Computed values

Within DFT-PBEsol, CaBe2As2 [#164] is found to have a directional harmonic mean hole mass ⟨1/mh*⟩⁻¹ of 0.214 m_0. SnCdZnTe3 [P3m1] was studied in DFT-PBEsol, where its directional harmonic mean hole mass ⟨1/mh*⟩⁻¹ equals 0.391 m_0. Within r²SCAN+D3(BJ), β-GaN is found to have a directional harmonic mean hole mass ⟨1/mh*⟩⁻¹ of 0.369 m_0. Measurements on GaN (zincblende, wurtzite) find a hole mass of 0.6 m_e (300 K). T2-MgAl2C2 [#164] (under uniaxial strain of -1% in the [11-20] direction) was studied in DFT-PBEsol (remark: doubtful), where its directional harmonic mean hole mass ⟨1/mh*⟩⁻¹ equals 0.617 m_0. Within PW91, InAlO3 [#160] ((0001) in-plane biaxial strain of -1.2%) (remark: doubtful) is found to have a directional harmonic mean hole mass ⟨1/mh*⟩⁻¹ of 1.528 m_0. Within DFT-r2SCAN, ordered AlP0.5As0.5 [#115] ((001) in-plane biaxial strain of -1%) is found to have a directional harmonic mean hole mass ⟨1/mh*⟩⁻¹ of 0.313 m_0, an elastic strain energy of 1.714 meV atom⁻¹ and an average in-plane stress (tensile positive) of -1.343 GPa. Within AM05, HgZn2S3 [P3m1] is found to have a directional harmonic mean hole mass ⟨1/mh*⟩⁻¹ of 0.325 m_0, a Hill shear modulus of 25.86 GPa, a modulus of elasticity (Hill average) of 68.54 GPa, an elastic stiffness coefficient c11 of 101.9 GPa and an elastic stiffness coefficient c12 of 44.87 GPa. antifluorite Rb2Se [Fm-3m] was studied in DFT-PBE (remark: doubtful), where its directional harmonic mean hole mass ⟨1/mh*⟩⁻¹ equals 2.608 m_0. Within DFT-PBEsol, B6Sb5As [#8] is found to have a directional harmonic mean hole mass ⟨1/mh*⟩⁻¹ of 0.212 m_0, a Hill shear modulus of 90.82 GPa, a modulus of elasticity (Hill average) of 213.9 GPa, a highest Γ-point phonon frequency of the simulation cell of 650.9 cm^-1, an E_mix (ref. BAs and BSb, both F-43m) of 22.27 meV atom⁻¹ and a Hill-averaged Poisson ratio of 0.178. Within r²SCAN+rVV10, ordered ZnSe0.5Te0.5 [#115] is found to have a directional harmonic mean hole mass ⟨1/mh*⟩⁻¹ of 0.248 m_0. K4ZnAs2 [#166] was studied in DFT-PBEsol (remark: doubtful), where its directional harmonic mean hole mass ⟨1/mh*⟩⁻¹ equals 2.119 m_0. Within SCAN, ScGaAlN3 [I4mm] (+1.5% shear strain between [110] and [001]) is found to have a directional harmonic mean hole mass ⟨1/mh*⟩⁻¹ of 0.359 m_0, an elastic strain energy of 1.465 meV atom⁻¹ and a shearing stress (τ) of 3.139 GPa. InAl2Sb3 [P3m1] was studied in LAK, where its directional harmonic mean hole mass ⟨1/mh*⟩⁻¹ equals 0.149 m_0. γ-CuBr was studied in DFT-PBEsol, where its directional harmonic mean hole mass ⟨1/mh*⟩⁻¹ equals 0.358 m_0, its Hill shear modulus equals 12.09 GPa, its modulus of elasticity (Hill average) equals 33.81 GPa, its elastic stiffness coefficient c11 equals 64.35 GPa and its elastic stiffness coefficient c12 equals 51.11 GPa. In experiments on CuBr (F-43m), the hole mass is 1.4 m_e (weighted average), the C11 is 43.5 GPa and the C12 is 34.9 GPa. magnesite (MgCO3) [R-3c] was studied in GLLB-SC, where its directional harmonic mean hole mass ⟨1/mh*⟩⁻¹ equals 3.401 m_0. Within DFT-PBEsol, InAl2As3 [#119] is found to have a directional harmonic mean hole mass ⟨1/mh*⟩⁻¹ of 0.159 m_0. fluorite CdF2 was studied in MS2, where its directional harmonic mean hole mass ⟨1/mh*⟩⁻¹ equals 2.778 m_0. Within DFT-PBE, CuInS2 [#166] (remark: doubtful) is found to have a directional harmonic mean hole mass ⟨1/mh*⟩⁻¹ of 0.788 m_0. In experiments on CuInS2 (roquesite, I-42d), the hole mass is 1.3 m_e (Hall effect). zinc-blende InP [F-43m] (-2.25% uniaxial strain along [001]) was studied in DFT-PBE, where its directional harmonic mean hole mass ⟨1/mh*⟩⁻¹ equals 0.121 m_0. In experiments on unstrained InP (sphalerite, F-43m), the hole mass is 0.4 m_e. Within DFT-PBE, α-GeTe [R3m] (+1.6% biaxial strain in the (0001) plane) is found to have a directional harmonic mean hole mass ⟨1/mh*⟩⁻¹ of 0.254 m_0. Experimentally, GeTe (R3m) has a hole mass of 0.3 m_e (2e+20 carriers per cm³, density-of-states). zinc-blende BP [#216] (strained +2.25% in shear between [110] and [001]) was studied in DFT-PBEsol, where its directional harmonic mean hole mass ⟨1/mh*⟩⁻¹ equals 0.290 m_0, its Hill shear modulus equals 163.2 GPa, its modulus of elasticity (Hill average) equals 370.6 GPa, its elastic strain energy equals 3.420 meV atom⁻¹ and its shearing stress (τ) equals 4.220 GPa. Experiment gives unstrained BP (F-43m) a shear modulus of 136 GPa and a Young's modulus of 324 GPa. InAlSb2 [P3m1] was studied in RPBE, where its directional harmonic mean hole mass ⟨1/mh*⟩⁻¹ equals 0.110 m_0. Within SCAN, Rb2NaRhF6 [#225] (constrained to the K2NaRhF6 lattice) (remark: doubtful) is found to have a directional harmonic mean hole mass ⟨1/mh*⟩⁻¹ of 6.644 m_0. RbKMg2F6 [Fm-3m] was studied in DFT-PBEsol (remark: doubtful), where its directional harmonic mean hole mass ⟨1/mh*⟩⁻¹ equals 2.452 m_0. Within DFT-PBEsol, xenotime YPO4 [#141] (remark: doubtful) is found to have a directional harmonic mean hole mass ⟨1/mh*⟩⁻¹ of 2.750 m_0. Within DFT-PBE, BeHgS2 [#160] (under uniaxial strain of +2.4% in the [0001] direction) is found to have a directional harmonic mean hole mass ⟨1/mh*⟩⁻¹ of 0.336 m_0. BaFCl [#129] (constrained to the SrFCl lattice) was studied in PBE+D3, where its directional harmonic mean hole mass ⟨1/mh*⟩⁻¹ equals 1.156 m_0. Within DFT-PBEsol, InAl2N3 [#119] (remark: doubtful) is found to have a directional harmonic mean hole mass ⟨1/mh*⟩⁻¹ of 0.496 m_0. K2PdC2 [#164] (under uniaxial strain of +1% in the [0001] direction) was studied in GLLB-SC (remark: doubtful), where its directional harmonic mean hole mass ⟨1/mh*⟩⁻¹ equals 0.800 m_0. In3P2Sb [#119] was studied in mBJ, where its directional harmonic mean hole mass ⟨1/mh*⟩⁻¹ equals 0.170 m_0. Na8S3O [#221] was studied in DFT-PBEsol (remark: doubtful), where its directional harmonic mean hole mass ⟨1/mh*⟩⁻¹ equals 1.059 m_0. cubic BAs [F-43m] (at 5 GPa) was studied in GLLB-SC, where its directional harmonic mean hole mass ⟨1/mh*⟩⁻¹ equals 0.235 m_0.